First-principles data

Q: What does revPBE give for the W6Mo (110) surface [C2/m, No. 12] (thickness t = 13.0 Å) (remark: doubtful: it includes the strain energy of another functional's geometry)?
A: The E_surf is 3.50 J m-2.

Q: What does rigid-ion Morse (force field) give for the ordered Mg0.5Zn0.5O (11-20) surface [P3m1, No. 156] (thickness t = 6.6 Å)?
A: The E_surf is 1.27 J m-2.

Task: estimate the MACE-MPA-0+D3(BJ) (machine-learned potential) result for the (001) surface of reidite (zirconium silicate) (thickness t = 10.5 Å).
Answer: E_surf 1.20 J m-2

Task: estimate the GGA-PBEsol result for the (100) surface of IrO2 [P42/mnm] (6.7 Å film).
Answer: E_surf 2.24 J m-2

Q: What does r²SCAN give for the TiV3O8 (001) surface [Immm, No. 71] (thickness t = 9.8 Å) (remark: doubtful: it includes the strain energy of another functional's geometry)?
A: The E_surf is 0.54 J m-2.

Task: estimate the GGA-PBEsol result for the Ni2TlS2 (101) surface [I4/mmm, No. 139] (thickness t = 10.7 Å).
Answer: E_surf 0.50 J m-2

Task: estimate the WC result for the B1 vanadium carbide (001) surface (thickness t = 10.3 Å) (remark: doubtful: it includes the strain energy of another functional's geometry).
Answer: E_surf 1.51 J m-2
Experimentally, VC (Fm-3m) has a mean surface energy of 1.35 J/m².

Task: estimate the MACE-MPA-0+D3(BJ) (machine-learned potential) result for the CdSbS2Br (010) surface [C2/m, No. 12] (thickness t = 7.8 Å).
Answer: E_surf 0.46 J m-2

Q: What does PET-OMat-S (machine-learned potential) give for the Nb2CP MAX phase (11-20) surface (thickness t = 4.9 Å)?
A: The E_surf is 2.19 J m-2.

Task: estimate the GGA-PBEsol result for the ThRh2Si2 (100) surface [I4/mmm, No. 139] (thickness t = 4.1 Å).
Answer: E_surf 2.05 J m-2

Task: estimate the GGA-PBEsol result for the (100) surface of TaNbCN [Imm2] (4.5 Å film) (remark: doubtful: it includes the strain energy of another functional's geometry).
Answer: E_surf 3.20 J m-2

Task: estimate the GGA-PBEsol result for the GaAl2N3 (11-20) surface [P-3m1, No. 164] (thickness t = 8.7 Å).
Answer: E_surf 2.80 J m-2

Q: What does r²SCAN give for the (100) surface of CsAuO [Cmcm] (8.7 Å film)?
A: The E_surf is 0.26 J m-2.

Task: estimate the EAM (force field) result for the W2Mo5 (001) surface [C2/m, No. 12] (thickness t = 15.7 Å).
Answer: E_surf 2.57 J m-2

Task: estimate the PET-OMat-S (machine-learned potential) result for the AgBiAsI (11-20) surface [R3m, No. 160] (thickness t = 8.3 Å) (remark: doubtful: the cells may differ in a second way, such as a distortion that only some of them made, so their differences needn't come from the stated change).
Answer: E_surf 0.16 J m-2

Task: estimate the r²SCAN result for the (001) surface of gamma-TiCu [P4/nmm] (17.5 Å film).
Answer: E_surf 2.69 J m-2

Task: estimate the r²SCAN result for the δ-AuSn (10-10) surface [P63/mmc, No. 194] (thickness t = 7.5 Å).
Answer: E_surf 0.64 J m-2

Q: What does GGA-PBE give for the Hf2P2S (10-11) surface [P-3m1, No. 164] (thickness t = 6.2 Å)?
A: The E_surf is 0.87 J m-2.

Task: estimate the PET-OMAD-S (machine-learned potential) result for the TiWSi4 (010) surface [Amm2, No. 38] (thickness t = 6.7 Å).
Answer: E_surf 2.07 J m-2

Q: What does r²SCAN give for the HfSnO4 (100) surface [C2/m, No. 12] (thickness t = 5.3 Å)?
A: The E_surf is 1.39 J m-2.

Task: estimate the MACE-MPA-0 (machine-learned potential) result for the silicon carbide (11-20) surface [R-3m, No. 166] (thickness t = 13.9 Å).
Answer: E_surf 1.86 J m-2
Experimentally, SiC (phase not stated) has a mean surface energy of 2.8 J/m² (ceramic).

Q: What does WC give for the rutile nickel(II) fluoride (001) surface (thickness t = 7.7 Å) (remark: doubtful)?
A: The E_surf is 1.06 J m-2.

Q: What does MACE-MPA-0 (machine-learned potential) give for the L12 Pd3Fe (111) surface (thickness t = 6.6 Å)?
A: The E_surf is 1.40 J m-2.

Task: estimate the CHGNet 0.3.0 (machine-learned potential) result for the hexagonal vanadium disilicide (0001) surface (thickness t = 8.4 Å).
Answer: E_surf 0.83 J m-2